{"formula": "Rb3K2CuAsP", "sg": "R3m", "xc": "DFT-PBEsol", "volume [Å³/atom]": 31.0}
{"formula": "Cs2LiNF6", "sg": "Fm-3m", "case": "P = 3 GPa", "xc": "r²SCANh", "volume [Å³/atom]": 14.0}
{"formula": "Al7PAs4Sb2", "sg": "R3m", "xc": "DFT-r2SCAN", "mh* (harmonic average over directions) [m_e]": 0.310, "VRH shear modulus G [GPa]": 41.01, "Young's modulus (Voigt–Reuss–Hill average) [GPa]": 102.9, "elastic modulus C11 [GPa]": 131.0, "elastic modulus C12 [GPa]": 41.53}
{"formula": "MgHfPtZn", "sg": "P4/nmm", "xc": "PET-OMat-S (machine-learned potential)", "energy relative to the F-43m ordering [meV per atom]": 42.51}
{"formula": "Bi3SbSeTe5", "sg": "Pm", "case": "+1% biaxial strain in the (001) plane", "xc": "HSE06+D3", "volume [Å³/atom]": 33.3}
{"formula": "GaCuSO", "sg": "R3m", "xc": "MACE-MPA-0 (machine-learned potential)", "lowest zone-centre optic mode frequency (negative when imaginary) [cm^-1]": 51.10}
{"formula": "ordered Ga0.2Al0.8As0.2Sb0.8", "sg": "Imm2", "xc": "DFT-r2SCAN", "ΔHf [eV per atom]": -0.29}
{"formula": "TaAl2C2", "sg": "P63/mmc", "xc": "PET-OMat-S (machine-learned potential)", "lowest zone-centre optic mode frequency (negative when imaginary) [cm^-1]": 31.71}
{"formula": "Rh5Mn", "sg": "P-3m1", "xc": "optPBE-vdW", "near-Fermi-level density of states (DOS, window half-width ≈ 0.2 eV) [states/eV per atom]": 1.433, "electron spin polarization in an energy window around EF [%]": 3.05, "largest on-site spin moment [Bohr magnetons]": 1.992}
{"formula": "ordered Cd0.2Zn0.8Se0.6Te0.4", "sg": "Cm", "xc": "r²SCAN+rVV10", "remark": "doubtful", "mh* (harmonic average over directions) [m_e]": 0.279}
{"formula": "PtZn2Al", "sg": "P63/mmc", "xc": "OFR2", "near-Fermi-level density of states (DOS, window half-width ≈ 0.2 eV) [states/eV per atom]": 0.219}
{"formula": "SrWNiAs2", "sg": "I-4m2", "xc": "MACE-MPA-0 (machine-learned potential)", "ΔHf [eV per atom]": -0.43}
{"formula": "CsHgInCl6", "sg": "P312", "xc": "PET-OMat-S (machine-learned potential)", "elastic modulus C44 [GPa]": 4.84, "polycrystalline Poisson's ratio ν (Hill average)": 0.362, "longitudinal wave speed cL in a polycrystal [km/s]": 2.359, "transverse sound velocity vt of the polycrystalline aggregate [km/s]": 1.098, "Debye temperature (elastic) [K]": 111.7}
{"formula": "MgAgGaSe3", "sg": "Cm", "xc": "DFT-PBEsol", "remark": "doubtful: the gap is so narrow that the bands may be inverted", "mh* (harmonic average over directions) [m_e]": 0.772}
{"formula": "CuCo2Al3", "sg": "I4/mmm", "case": "[100]–[001] shear strain: +2.25%", "xc": "DFT-PBEsol", "near-Fermi-level density of states (DOS, window half-width ≈ 0.4 eV) [states/eV per atom]": 0.506, "strain energy [meV per atom]": 2.521, "τ [GPa]": 3.046}
{"formula": "NiSe2", "sg": "Pbca", "case": "on the lattice of PdSe2", "xc": "DFT-PBEsol", "near-Fermi-level density of states (DOS, window half-width ≈ 0.4 eV) [states/eV per atom]": 0.743, "VRH shear modulus G [GPa]": 15.31, "Young's modulus (Voigt–Reuss–Hill average) [GPa]": 41.29, "polycrystalline Poisson's ratio ν (Hill average)": 0.349, "longitudinal wave speed cL in a polycrystal [km/s]": 3.263, "transverse sound velocity vt of the polycrystalline aggregate [km/s]": 1.573}